Task: estimate the HSE06 ΔSCF on r²SCAN geometries result for a Zn atom (with a share of the trapped electrons; neighbours O at 1.92, 2.06 and 2.15 Å; nearest metal Zn at 2.45 Å; 2.76 Å from the defect) at interstitial H (charge -1; as a hydroxyl; nearest metals Zn at 2.5 Å, Zn at 2.6 Å, Zn at 2.7 Å, Zn at 2.8 Å and Zn at 2.9 Å) in amorphous Ga-Zn oxide (Ga:Zn = 1:5) (remark: not checked against measurements; a learned potential made the glass; metals trap two of the electrons, and in HSE06 such forms are almost never as stable as charge +1; includes a lasting rearrangement of the glass; without the cell's charged background, about 0.2 eV higher per unit of positive charge).
Answer: ΔEB(Zn 2p) with respect to the pristine-film Zn average 0.15 eV

Q: What does r²SCAN ΔSCF give for a Zn atom (neighbours O at 1.99, 2.00 and 2.01 Å; H at 1.61 Å; nearest metal Zn at 3.05 Å; 1.61 Å from the defect) at interstitial H (charge -1; as H on metal; nearest metals Zn at 1.6 Å, Zn at 1.8 Å, Zn at 2.5 Å, In at 2.9 Å and Zn at 3.3 Å) in amorphous In-Zn oxide (In:Zn = 1:2) (remark: not checked against measurements; a learned potential made the glass; usually not the lowest form at this charge; without the cell's charged background, about 0.2 eV higher per unit of positive charge)?
A: The ΔEB(Zn 2p) with respect to the pristine-film Zn average is 0.00 eV.

Task: estimate the HSE06 ΔSCF on r²SCAN geometries result for a Zn atom (with a share of the trapped electrons; neighbours O at 1.91, 1.96 and 2.37 Å; nearest metal Zn at 2.43 Å; 1.7 Å from the defect) at an O vacancy (charge 0; the missing O was bonded to 4 Zn; nearest metals Zn at 1.6 Å, Zn at 1.7 Å, Zn at 1.8 Å, Zn at 2.5 Å and In at 3.0 Å) in amorphous In-Zn mixed oxide with a molar In-to-Zn ratio of 1:5 (remark: not checked against measurements; a learned potential made the glass; it may ionize in a larger cell).
Answer: ΔEB(Zn 2p) with respect to the pristine-film Zn average 0.08 eV

Task: estimate the LAK ΔSCF on r²SCAN geometries result for a metal with a share of the trapped electrons at interstitial H (charge -1; with two electrons trapped on metals) in In-Ga-Zn oxide (amorphous, 1:3:6 metal atomic ratio) (remark: not checked against measurements; a learned potential made the glass; without the cell's charged background, about 0.2 eV higher per unit of positive charge; some sites may ionize in a larger cell; most sites include a lasting rearrangement of the glass; most sites are probably less stable than at charge +1).
Answer: min. ΔBE(Zn 2p) (29 Zn sites, vs. mean Zn BE of the defect-free film) -1.17 eV and Zn 2p binding energy minus its mean over Zn atoms in the defect-free film, highest of 29 sites where the atom in question is Zn 0.41 eV

Q: What does HSE06 ΔSCF give for a Zn atom (bonded to 5 O at 1.89 to 2.25 Å; 3.0 Å from the defect's centre; 1.1 Å into the amorphous In3GaZn2O8 from the interface) at an O vacancy with added NH (charge +6; 0.7 Å into the amorphous In3GaZn2O8 from the interface) in a stack of amorphous HfO2 on amorphous In3GaZn2O8 (remark: atoms' shifts narrowly missed their lab check; one small model of the interface; includes a wider rearrangement of the stack; atoms move off their sites; the passivant doesn't stay bonded at the defect; a lower structure may be missing)?
A: The Zn 2p BE shift vs. the same atom without the defect is 1.65 eV.